Simulation summary

When a Mg atom occupying an Al lattice site (Mg(Al)) in sapphire (aluminium oxide) is calculated with DD-RSH-CAM, the distance between Mg and its nearest neighbor O in the +3 charge state is 1.81 Å, the magnitude of the Mg displacement from its lattice site for defect charge +3 is 0.62 Å, the distance between Mg and its nearest neighbor O in the +1 charge state is 1.86 Å, the magnitude of the Mg displacement from its lattice site for defect charge +1 is 0.24 Å, the distance between Mg and its nearest neighbor O in the 0 charge state is 1.89 Å and the magnitude of the Mg displacement from its lattice site for defect charge 0 is 0.17 Å.